Computed values

vdW-DF2 run on SiMe2(NMe2)2 adsorbed on bare Rh(111), molecular adsorbate, areal density 1.01 nm⁻² finished: shortest bond from adsorbate N to surface Rh = 2.50 Å